When Cd2SnMgS4 (space group Pmm2) is calculated with DFT (PBE), the average electron effective mass is 0.39 m₀. When ordered ZnSe0.25Te0.75 (space group I-42m) is calculated with DFT (r2SCAN), the average electron effective mass is 0.12 m₀. When ordered In0.5Ga0.5S0.25Se0.75 (space group P3m1) (-2% (0001) biaxial strain) is calculated with PBE+D3(BJ), the average electron effective mass is 0.13 m₀. We ran DFT (r2SCAN) on cubic perovskite AlBiO3 (at 5 GPa) and found that its average electron effective mass is 0.21 m₀. When BaSrHfTiO6 (space group Pmm2) is calculated with PW91, the average electron effective mass is 0.65 m₀. When Pb3HfTi2O9 (space group Pmm2) is calculated with DFT (PBEsol) (remark: doubtful), the average electron effective mass is 1.11 m₀. When HfSiO4 (hafnium silicate) (space group Cmmm) (at 6 GPa) is calculated with DFT (PBE), the average electron effective mass is 0.53 m₀. When ScInN2 (space group C2) is calculated with DFT (PBE), the average electron effective mass is 0.16 m₀. We ran PBE+rVV10L on Sb4N3F3 (space group C2/m) (remark: doubtful: the gap is so narrow that the bands may be inverted) and found that its average electron effective mass is 0.37 m₀. When Cd2YNbO6 (space group Cc) is calculated with DFT (PBE), the average electron effective mass is 0.63 m₀. When BeCd2HgSe4 (space group Pmm2) is calculated with DFT (PBEsol), the average electron effective mass is 0.06 m₀. We ran DFT (PBEsol) on InGaAlN3 (space group Cm) (ε_biax = +3% in the (001) plane, all other strains zero) and found that its average electron effective mass is 0.13 m₀. We ran DFT (PBEsol) on In2GeSnO7 (space group Cm) and found that its average electron effective mass is 0.23 m₀. When Si2GeO6 (space group C2) (+2.4% (001) biaxial strain) is calculated with DFT (r2SCAN), the average electron effective mass is 0.53 m₀. When calcite-type gallium borate (+2% (10-10) biaxial strain) is calculated with mBJ, the average electron effective mass is 0.55 m₀. When gamma-HMnO2 (space group P2_1/c) (sheared by +2.25% between the [100] and [010] axes) is calculated with DFT (r2SCAN), the average electron effective mass is 1.55 m₀.